Task: estimate the r²SCAN result for tetragonal titanyl fluoride in P4/mmm.
Answer: density 3.03 g/cm³, energy above competing phases 109 meV/atom and cohesive energy 5.78 eV/atom
In experiments on TiOF2 (cubic, Pm-3m), the density is 3.09 g/cm³ (X-ray diffraction).

Q: What does r²SCAN give for monoclinic La$_3$O$_4$Br in Cm?
A: The density is 5.88 g/cm³ and the cohesive energy is 6.53 eV/atom.

Task: estimate the LDA result for KRh2P2 in I4/mmm.
Answer: density 5.46 g/cm³ and states at Fermi level 0.27 per eV per atom

Task: estimate the r²SCAN+rVV10 result for monoclinic YCCl in P2$_1$/c.
Answer: density 3.78 g/cm³, energy above competing phases 56 meV/atom, cohesive energy 5.96 eV/atom and states at Fermi level 0.21 per eV per atom

Q: What does r²SCAN give for orthorhombic RbKCu$_2$H$_4$ in Imm2?
A: The density is 3.21 g/cm³, the energy above competing phases is 3 meV/atom and the cohesive energy is 2.54 eV/atom.

Task: estimate the r²SCAN+rVV10 result for NaYI3 in P-6c2.
Answer: density 4.56 g/cm³, energy above competing phases 94 meV/atom, cohesive energy 3.36 eV/atom and states at Fermi level 0.34 per eV per atom

Q: What does r²SCAN+rVV10 give for orthorhombic Sr$_2$AgBiSe$_4$ in Cmmm?
A: The density is 6.06 g/cm³, the energy above competing phases is 45 meV/atom and the cohesive energy is 3.87 eV/atom.

Q: What does GGA-PBEsol give for cubic Sr$_3$Ir$_4$Zn$_4$ in I$\bar{4}$3m?
A: The density is 9.33 g/cm³ and the states at Fermi level is 0.09 per eV per atom.

Task: estimate the GGA-PBEsol result for tetragonal YRu$_2$P$_2$ in I4/mmm.
Answer: density 7.69 g/cm³ and states at Fermi level 0.37 per eV per atom

Q: What does r²SCAN+rVV10 give for BaInPbH in P3m1?
A: The density is 7.07 g/cm³, the energy above competing phases is 4 meV/atom and the cohesive energy is 3.13 eV/atom.

Task: estimate the r²SCAN result for orthorhombic HoNiB$_4$ in Pbam.
Answer: density 7.78 g/cm³, energy above competing phases 48 meV/atom and states at Fermi level 0.29 per eV per atom

Q: What does r²SCAN+rVV10 give for tetragonal LuIrC in P4/mmm?
A: The density is 13.65 g/cm³, the energy above competing phases is 105 meV/atom, the cohesive energy is 7.20 eV/atom and the states at Fermi level is 0.39 per eV per atom.

Task: estimate the r²SCAN+rVV10 result for tetragonal Cs$_2$NaSbS$_4$ in I$\bar{4}$2m.
Answer: density 3.57 g/cm³, energy above competing phases 27 meV/atom and cohesive energy 3.27 eV/atom

Task: estimate the optB86b-vdW result for trigonal palladium thiophosphate in P$\bar{3}$m1.
Answer: density 3.56 g/cm³ and energy above competing phases -27 meV/atom

Task: estimate the r²SCAN+rVV10 result for orthorhombic Be(N$_3$)Cl in Pnma.
Answer: density 1.91 g/cm³, energy above competing phases 313 meV/atom and cohesive energy 4.35 eV/atom

Task: estimate the r²SCAN result for tetragonal Ba$_2$Ca$_2$Hg in I4/mmm.
Answer: density 4.13 g/cm³, cohesive energy 1.98 eV/atom and states at Fermi level 0.97 per eV per atom